Simulation summary

Formula, Symmetry, Case, Functional, Remark, Work function Φ [eV]
orthorhombic Ta2Ge, #62, "(100)-oriented surface, 10.2 Å film", r2SCAN meta-GGA, -, 3.7
IrPdGe, P4/nmm, "(100) surface, 5.8 Å film", r2SCAN meta-GGA, -, 4.9
orthorhombic Ce2Si7, #65, "(110)-oriented surface, 11.4 Å film", r2SCAN meta-GGA, -, 4.3
GaAuNi2, -, "(100) slab, about 9 Å thick (on the ordered crystal's own axes), with Co for the outermost Ni", DFT (PBEsol), -, 4.4
rhombohedral BiHfTe, #166, "ultrathin sheet, 2 layers", r2SCAN+D3(BJ), -, 4.8
LaZnAl, Pnma, "(010) surface, 9.3 Å film", HSE06 hybrid DFT, -, 3.4
trigonal ZrHfN, #156, "(11-20)-oriented surface, 14.5 Å film", DFT (PBEsol), -, 3.1
YGeS, P4/nmm, "(100) surface, 11.2 Å film", DFT-LDA, -, 4.5
tetragonal ZnMn2Zr3, #123, "(110)-oriented surface, 6.8 Å film", DFT (PBEsol), -, 4.2
tetragonal TiZrSi, #139, "(001)-oriented surface, 14.7 Å film", HSE06 hybrid DFT, -, 3.3
tetragonal NiIrO4, #109, "(110)-oriented surface, 6.6 Å film", DFT (PBEsol), -, 6.5
monoclinic Au4Pd3Sc2, #12, "(001)-oriented surface, 8.0 Å film", r2SCAN meta-GGA, -, 4.7
hexagonal BaGeAs, #187, "(11-20)-oriented surface, 18.3 Å film", DFT (PBEsol), -, 3.3
rhombohedral PdIr2Cr, #166, "(11-20)-oriented surface, 13.4 Å film", rMS-RPBEl, -, 4.5
MoNi2Al, P4/mmm, "(110) surface, 3.8 Å film", WC, -, 4.2
Hf2RuZn, P4/mmm, "(110) surface, 13.6 Å film", DFT-LDA, -, 4.4
orthorhombic YGe3, #63, "(110)-oriented surface, 3.9 Å film", r2SCAN meta-GGA, -, 3.3
Ca2MnBiO6, C2/m, "(010) surface, 11.1 Å film", DFT (PBEsol), not the ground state; doubtful, 4.9
tetragonal NiPdPtCo, #119, "(100)-oriented surface, 5.6 Å film", BLYP, -, 4.8
Au3In4Bi3, P3m1, "(11-20) surface, 4.4 Å film", DFT (PBEsol), -, 4.1
Ca5Ag4Zn, -, "(101) film, about 7 Å thick ({510} on the underlying cubic axes), with Cu for the outermost Ag", HISS+SOC, -, 3.2
tetragonal Ga2ZnPdSr, #119, "(100)-oriented surface, 6.6 Å film", HISS, -, 3.5
tetragonal Pb2AlTi5, #140, "(101)-oriented surface, 9.3 Å film", r2SCAN meta-GGA, -, 3.9
tetragonal BiLaBa, #139, "(100)-oriented surface, 4.9 Å film", r2SCAN+D4+SOC, -, 2.5
tetragonal RhRuZr4, #123, "(110)-oriented surface, 6.9 Å film", r2SCAN+rVV10, -, 3.9
tetragonal Zn5Au2Ir, #139, "(100)-oriented surface, 4.0 Å film", DFT-LDA, "doubtful: the cells may differ in a second way, such as a distortion that only some of them made, so their differences needn't come from the stated change", 4.1
IrCoAl2, P4/mmm, "(110) surface, 8.3 Å film", DFT (PBEsol), -, 5.1
tetragonal InNi2Np2, #127, "(100)-oriented surface, 3.5 Å film", LDA+SOC, not the ground state, 3.2
Al2CoY, -, "(001) slab, about 14 Å thick, with Ga for the outermost Al", DFT (PBEsol), -, 4.2
AlK2F6, -, "(10-10) slab, about 10 Å thick (on the ordered crystal's own axes), with Na for the outermost K", DFT-LDA, -, 8.8
Mn3Ge2, R-3m, "(10-11) surface, 4.2 Å film", r2SCAN meta-GGA, doubtful, 4.2
TiPtGe2, Pmc21, "(110) surface, 8.9 Å film", DFT-LDA, "doubtful: the cells may differ in a second way, such as a distortion that only some of them made, so their differences needn't come from the stated change", 4.6